Calculated properties

mTASK run on Co₄Ni₃Pt₃Cu₂ [I4/mmm, tetragonal] finished: mean density of states in a window of roughly ±0.4 eV centred on EF = 0.714 states/eV per atom, spin polarisation in the vicinity of the Fermi level = -66.19 %, max. atomic spin moment ms = 2.231 μB
r2SCAN+SOC run on AuSn [I4/mmm, tetragonal] finished: mean density of states in a window of roughly ±0.4 eV centred on EF = 0.446 states/eV per atom
DFT-PBEsol run on Nb₂MoPt [Immm, orthorhombic] finished: mean density of states in a window of roughly ±0.4 eV centred on EF = 1.073 states/eV per atom
DFT-r2SCAN run on Ca₂ScSe₃ [C2/m, monoclinic] finished: mean density of states in a window of roughly ±0.4 eV centred on EF = 0.426 states/eV per atom
DFT-HSE06 run on Nb8Ni3Ru [C2/m] finished: mean density of states in a window of roughly ±0.4 eV centred on EF = 0.748 states/eV per atom
vdW-DF-cx run on Cd₅Sn₃Se₈ [R-3m, rhombohedral] finished: mean density of states in a window of roughly ±0.4 eV centred on EF = 0.153 states/eV per atom
HISS run on FeMn₄ [I4/m, tetragonal], P = 8 GPa (remark: doubtful: the run may have ended in a false, metastable or unconverged electronic or spin state) finished: mean density of states in a window of roughly ±0.4 eV centred on EF = 0.510 states/eV per atom, max. atomic spin moment ms = 4.444 μB
WC run on HfTi₂C₃ [P-3m1, trigonal], P = 15 GPa finished: mean density of states in a window of roughly ±0.4 eV centred on EF = 0.127 states/eV per atom
mTASK run on Mn₂FeHf₃Sb₆ [P-31m, trigonal] finished: mean density of states in a window of roughly ±0.4 eV centred on EF = 0.286 states/eV per atom, spin polarisation in the vicinity of the Fermi level = -12.57 %, max. atomic spin moment ms = 4.315 μB
DFT-HSE06 run on Ti₈Fe₂ZnCd [I4/mmm, tetragonal], uniaxial strain ε = +1.5% along [001] finished: mean density of states in a window of roughly ±0.4 eV centred on EF = 0.490 states/eV per atom, strain energy = 0.997 meV/atom, tension-positive uniaxial stress = 1.367 GPa
DFT-PBEsol run on Cu₃In₂GaTe₆ [Cm, monoclinic] finished: mean density of states in a window of roughly ±0.4 eV centred on EF = 0.165 states/eV per atom, G_VRH = 18.62 GPa, VRH-averaged elastic modulus E = 49.80 GPa, highest Gamma-point phonon wavenumber of the calculated cell = 219.9 cm-1, ΔE_mix vs. R3m CuGaTe₂ and R3m CuInTe₂ = 0.173 meV/atom, VRH Poisson's ratio = 0.337
optB88-vdW run on fluorite-type CoSi2 [Fm-3m] (remark: doubtful) finished: mean density of states in a window of roughly ±0.4 eV centred on EF = 0.325 states/eV per atom
HISS run on Y₁₀PN [P2/m, monoclinic], +2% (001) biaxial strain finished: mean density of states in a window of roughly ±0.4 eV centred on EF = 1.022 states/eV per atom, strain energy = 9.434 meV/atom, mean in-plane normal stress in the tension-positive convention = 2.403 GPa
rSCAN run on L10 IrMn [P4/mmm], +3.6% shear strain between [110] and [001] finished: mean density of states in a window of roughly ±0.4 eV centred on EF = 1.110 states/eV per atom, max. atomic spin moment ms = 3.410 μB
AM05 run on Sn3Si4C3 [Cm] finished: mean density of states in a window of roughly ±0.4 eV centred on EF = 0.187 states/eV per atom
DFT-r2SCAN run on BaMnCoP2 [I-4m2] (remark: doubtful: the cells may be in different spin or electronic states, so their differences needn't come from the stated change) finished: mean density of states in a window of roughly ±0.4 eV centred on EF = 0.587 states/eV per atom